{"formula": "bixbyite In2O3", "sg": "Ia-3", "case": "interstitial N, charge 0, spin 1/2, about C1 symmetry, nucleus: In with 5 O at 2.12 to 2.24 Å and 1 N at 2.16 Å, 2.16 Å from the atom with the most spin", "xc": "HSE06", "indium-115 quadrupole coupling constant eQV_zz/h [MHz]": -203, "electric field gradient asymmetry parameter": 0.79, "Voronoi spin population of the atom [electrons]": 0.005, "N_s↑ − N_s↓ in the atom's PAW sphere [electrons]": -0.002, "p-projected spin magnetization within the atom's PAW sphere [electrons]": 0.002, "atomic d spin population ρ_d (PAW sphere) [electrons]": 0.003}
{"formula": "IGZO (InGaZnO4)", "sg": "P2/m", "case": "native oxygen interstitial neighboring a hydrogen interstitial (O_i–H_i), Ga and Zn ordered in rows, charge 0, spin 1/2, about C1 symmetry, nucleus: In with 6 O at 2.16 to 2.24 Å, 5.07 Å from the atom with the most spin", "xc": "DD-PBE0 on HSE06 geometries", "remark": "this charge is never the stable one", "indium-115 quadrupole coupling constant eQV_zz/h [MHz]": 198, "Voronoi spin population of the atom [electrons]": 0.000}